crystal; symmetry; system; method; remark; result
(001) IrScY surface; Pnma; thickness t = 12.8 Å; r²SCAN+SOC; -; near-Fermi-level density of states (DOS, window half-width ≈ 0.2 eV) 0.854 states/eV per atom
Pb6Se5Te; P-3m1; -; r2SCAN meta-GGA; -; "a-axis lattice constant 4.411 angstrom; lattice parameter c 21.61 angstrom; density ρ 8.053 g/cm3; mean nearest-neighbour distance 3.107 angstrom; shortest interatomic distance 3.092 angstrom"
(001) Sn3GaSc2 surface; I41/amd; thickness t = 15.1 Å; DFT (PBEsol); -; work function φ 4.13 eV
(11-20) AlAgAu4Mg2 surface; R-3m; thickness t = 6.8 Å; HSEsol; -; theoretical bandgap 0.00 eV
ZnHgSeTe; P1; neutral zinc vacancy (V_Zn) (next to 2 Se and 2 Te), supercell size: 32 atoms; HSE06 hybrid DFT; doubtful: the run may have ended in a false, metastable or unconverged electronic or spin state; "theoretical largest energy gap near the Fermi level 0.833 eV; theoretical energy of the lowest unoccupied state relative to the highest occupied state 0.000 eV"
Al3Ga3InSb7; Imm2; neutral gallium vacancy (V_Ga) (site 3 of 3), vs. pure elements, 28 atoms/cell; DFT (PBEsol); -; defect formation enthalpy ΔHf 2.38 eV
AlAg2; C2/c; -; PET-MAD-S 1.6 (machine-learned potential); -; volume per atom 16.4 Å³ per atom
K3BiAs6Se12; P-3; neutral As vacancy, 44-atom cell, from the pure elements; optB88-vdW; doubtful: it includes the strain energy of another functional's geometry; defect formation enthalpy ΔHf 1.56 eV